First-principles data

gaseous [ZnBr2]2, name: zinc dibromide dimer
functional: ωB97X-D3(BJ)
per-atom Zn Hirshfeld charge: 0.42 e
lowest Br Hirshfeld atomic charge: -0.29 e
maximum Hirshfeld atomic charge q$_{max}$(Br): -0.13 e

Si2N2O in Cmc21, Al on Si's site next to a vacancy of N, charge -1, spin 1/2, about C1 symmetry, nucleus: Si with 1 O at 1.63 Å and 3 N at 1.70 to 1.73 Å, 2.95 Å from the atom with the most spin
functional: PBEsol on HSE06 geometries
spin-up minus spin-down electron count in the atom's Voronoi cell: 0.012 electrons

SiMe2(NMe2)2 adsorbed on bare Ru(0001), adsorbed as the whole molecule, 0.99 per square nanometre
functional: vdW-DF2
remark: the same calculation in r2SCAN+rVV10 missed its lab check
E$_{slab}$+ads − E$_{slab}$ − E$_{ads}$,free: -0.90 eV

a-SiO$_{2}$ slab with 4.1 surface OH per nm², reaction [C2H3O2]* + Ru(dmbd)(CO)3 → [C2H3O2]Ru(dmbd)(CO)2* + CO (Ru(dmbd)(CO)3 = tricarbonyl(2,3-dimethylbutadiene)ruthenium) at a full inhibitor layer of acetic acid (bound by AcOH + OH* → C2H3O2* + H2O; 3.4 per nm²), cell footprint 1.45 nm²
functional: ωB97M-V//r2SCAN+rVV10
remark: not checked against measurements; an unconfirmed saddle; one patch of a glass that a learned potential made; the slab has a lower form
transition-state energy relative to the separated reactants: 0.85 eV
reaction barrier from the adsorbed state: 1.69 eV

intact Zn–O bond close to the interface between amorphous SiO$_{2}$ and the amorphous InGaZnO$_{4}$ beneath it (model 2), 0.1 Å into the amorphous SiO2 from interface 1, total charge 0, reaction: Zn-O + HF → Zn-F + H-O
functional: r2SCAN + harmonic transition-state theory
remark: one path at one site in one model; may include a change elsewhere in the stack; only H's modes are counted, with one too many at the saddle; no tunnelling; not checked against measurements
ratio of forward rate constants for H and D, k$_{f}$(H)/k$_{f}$(D), at 125 °C: 1.4
ratio of forward rate constants for H and D, k$_{f}$(H)/k$_{f}$(D), at 400 °C: 1.3
kinetic isotope effect on the reverse rate constant, k$_{H}$/k$_{D}$, at 125 °C: 1.5
kinetic isotope effect on the reverse rate constant, k$_{H}$/k$_{D}$, at 400 °C: 1.3

H interstitial in amorphous In-Zn-O (In:Zn = 1:1), 162-atom supercell, sample 5, E$_{F}$ at the CBM, referenced to ½H$_{2}$
functional: HSE06
remark: a learned potential made the glass; the activation energy is too high, to judge by measurements
formation plus migration energy for long-range diffusion, from the lowest-energy site, charge state +1: -0.14 eV

fourth transition state in the aqueous cleavage of the Si-N bond of Si(OH)3-NHSiF3 (a cluster model of silicon nitride) by HF2⁻, 3 further explicit waters, etchant at 1 mol/L, associative path; at this point: Si-N breaks
functional: ωB97M-V/SMD//B3LYP-D4
Wiberg index of the scissile Si–N bond to the leaving group: 0.23
net atomic charge of the silicon centre from intrinsic atomic orbitals: 1.94 e
IAO partial charge of the leaving nitrogen atom: -1.02 e

solid-phase Rh$_{4}$F$_{20}$, 2 formula units per primitive cell of the P21/c molecular crystal
functional: r2SCAN+rVV10//rev-vdW-DF2
remark: the same calculation in rev-vdW-DF2 missed its lab check on differences between like compounds; melting and decomposition are ignored; the crystal's vibrations may need more k-points; a free molecule has an imaginary mode; a free molecule's electronic state is unsure
common logarithm of the equilibrium vapor pressure in Pa at 25 °C: -8.4
common logarithm of the equilibrium vapor pressure in Pa at 50 °C: -6.4
common logarithm of the equilibrium vapor pressure in Pa at 100 °C: -3.1
common logarithm of the equilibrium vapor pressure in Pa at 150 °C: -0.6
T$_{sub}$ at a vapor pressure of 1 Torr: 498 K

non-polar orthorhombic HfO$_{2}$ (space group Pbcn) doped with 12.5 cat.% Sc and charge-balanced by oxygen vacancies on 3.12% of oxygen sites, 0 GPa, Hf$_{28}$Sc$_{4}$O$_{62}$ quasirandom supercell, single configuration
functional: HSE06 on r2SCAN+rVV10 geometries
remark: not checked against measurements
ΔE$_{HOMO}$ relative to the polar Pca2_1 phase, aligned at the anions: -0.38 eV
anion-aligned conduction band edge, with the polar Pca21 phase's conduction band edge as zero: -0.30 eV

reaction WCl$_{4}$Br(g) + e⁻ → WCl$_{3}$Br⁺(g) + Cl(g) + 2e⁻
functional: B2GP-PLYP-D3(BJ)//ωB97X-D3(BJ)
remark: not checked against measurements
0 K thermochemical limit for the reaction: 10.75 eV

H-covered InP(110) at a coverage of 8.2 H atoms/nm², starting from the clean surface, simulation cell with a 1.47 nm² cross-section parallel to the surface
functional: r2SCAN+rVV10
remark: from a provisional projection
pre-modification mean ICOHP of the back bonds to P that survive, at surface In that becomes bonded to 1 added H: -4.89 eV
bond-averaged ICOHP for intact back bonds from surface In with 1 added H to neighboring P, after modification: -4.25 eV

Ir(111) surface with a 1/4 ML (2×2) oxygen overlayer in fcc hollow sites, C atom (bonded to 3 H and C; 1.8 Å above the adsorbate-free surface's top heavy atom) of intact adsorbed C2H6, θ = 0.98 nm⁻²
functional: RPBE ΔSCF on r2SCAN+rVV10 geometries
BE(C 1s) relative to the Fermi edge with single-line experimental calibration: 283.56 eV

monoclinic hafnium dioxide in P2$_{1}$/c, tellurium incorporated on the oxygen sublattice (Te$_{O}$), at the O site with 3 Hf neighbors (average distance 2.08 Å), spin moment 1 μB in the +3 charge state and 0 μB in the +2 charge state, with the +3 charge state in a metastable structure
functional: HSE06
remark: it has rearranged away from the named sites; one charge is never the lowest (negative U); such barriers missed their lab check, and real ones can be far lower
classical activation energy for electron capture at charge +3, from the CC diagram: 2.10 eV
nonradiative electron capture barrier in the Marcus approximation, charge state +3 before capture: 2.11 eV

amorphous In-Ga-Zn-O (In:Ga:Zn = 1:2:1), In atom (bonded to 5 O at 2.15 to 2.18 Å), pristine, quenched model 4
functional: r²SCAN
remark: such values missed their lab check, which had only other elements; a learned potential made the glass
C_Q(¹¹⁵In): 236 MHz
asymmetry parameter of the nuclear quadrupole interaction: 0.01

first transition state in the aqueous cleavage of the Si-Si bond of Si(BH3⁻)(SiH3)(OH)-SiH3 (a cluster model of silicon with boron) by HF2⁻, 3 further explicit waters, etchant at 1 mol/L, direct path with no adduct; at this point: Si-F forms and Si-Si breaks
functional: ωB97M-V/SMD//B3LYP-D4
remark: continuum solvation is poor at so high a charge
bond order (Wiberg) of the Si–Si linkage to the departing fragment: 0.24
net atomic charge of the silicon centre from intrinsic atomic orbitals: 1.11 e
IAO partial charge of the leaving silicon atom: -0.23 e
Si-F Wiberg bond order (forming bond): 0.47

amorphous Si$_{3}$N$_{4}$ film surface with NH$_{2}$ and NH site densities of 4.3 and 4.3 nm⁻², respectively, reaction N-H* + Hf(NMe2)4 → N-Hf(NMe2)3* + HNMe2 (Hf(NMe2)4 = tetrakis(dimethylamido)hafnium) at a full inhibitor layer of trichloro(propyl)silane (bound by Si(nPr)Cl3 + H* → SiC3H7Cl2* + HCl; 2.6 per nm²), cell footprint 1.16 nm²
functional: r2SCAN+rVV10
remark: an unconfirmed saddle; one patch of a glass that a learned potential made; the slab has a lower form
TS H–N distance (reacting, shortest of 4): 1.01 Å
reacting hydrogen–nitrogen distance at the transition state, longest of 4: 2.33 Å
reacting Hf-N distance at the transition state (shorter of two): 2.20 Å
longer forming-or-breaking Hf-N distance at the TS: 3.37 Å